Formula & Space group & Case & measured & Theory & Result \\
\hline
orthorhombic La$_{3}$HgN & Imma & no spin & - & r2SCAN meta-GGA & G 29 GPa; Young's modulus E 76 GPa \\
rhombohedral AgNO$_{3}$ & R$\bar{3}$c & - & AgNO3 (Pbca): density 4.352 g/cm³ (given as specific gravity) & HSE06 hybrid DFT & computed direct band gap 3.88 eV; crystallographic density D$_{x}$ 4.05 g/cm³; energy above the lowest-energy combination of other phases -104 meV/atom \\
trigonal La$_{2}$NiZnPb$_{2}$ & P3m1 & - & - & r2SCAN meta-GGA & magnetization M 0.00 μB/atom \\
monoclinic La$_{2}$NiCoO$_{6}$ & P2$_{1}$/c & - & - & r2SCAN meta-GGA & crystallographic density D$_{x}$ 7.29 g/cm³; energy above the lowest-energy combination of other phases 10 meV/atom; atomization energy per atom 5.95 eV atom⁻¹; density of states at the Fermi level 0.11 per eV per atom \\
monoclinic LiGdW$_{2}$O$_{8}$ & P2/c & - & - & HSE06 hybrid DFT & formation energy -2.54 eV atom⁻¹ \\
orthorhombic Cr$_{2}$Ir$_{3}$B$_{4}$ & Cmmm & - & - & r2SCAN meta-GGA & crystallographic density D$_{x}$ 12.97 g/cm³; energy above the lowest-energy combination of other phases 46 meV/atom; atomization energy per atom 6.18 eV atom⁻¹; density of states at the Fermi level 0.39 per eV per atom \\
Sr2PtH4 & I4/mmm & - & - & HSE06 hybrid DFT & computed direct band gap 1.88 eV \\
AgPbO2Cl & Cmcm & - & - & HSE06 hybrid DFT & computed direct band gap 1.94 eV; crystallographic density D$_{x}$ 6.53 g/cm³; energy above the lowest-energy combination of other phases 228 meV/atom \\
orthorhombic PI$_{3}$Cl$_{2}$ & Pmmn & - & - & r²SCAN+D4 & formation energy -0.40 eV atom⁻¹ \\
triclinic Rb$_{3}$PbSc$_{2}$O$_{4}$ & P1 & - & - & r²SCAN+rVV10 & magnetization M 0.00 μB/atom \\
cubic FeCo$_{2}$Ir & Fm$\bar{3}$m & - & - & r2SCAN meta-GGA & volume 12.4 Å3/atom \\
monoclinic Mg$_{2}$Al$_{2}$Se$_{5}$ & P2$_{1}$ & - & - & r²SCAN+rVV10 & crystallographic density D$_{x}$ 3.64 g/cm³; energy above the lowest-energy combination of other phases 16 meV/atom; atomization energy per atom 3.94 eV atom⁻¹ \\
tetragonal CeIrPt$_{2}$B & P4mm & - & - & r2SCAN meta-GGA & magnetization M 0.00 μB/atom \\
rhombohedral RaSrTh$_{2}$O$_{6}$ & R3 & - & - & r2SCAN meta-GGA & volume 18.2 Å3/atom \\
orthorhombic Na$_{4}$Si$_{5}$N$_{8}$ & P2$_{1}$2$_{1}$2 & - & - & r2SCAN meta-GGA & formation energy -1.05 eV atom⁻¹ \\
tetragonal Na$_{2}$LaAuO$_{3}$ & P4/mmm & - & - & r2SCAN meta-GGA & computed direct band gap 1.85 eV \\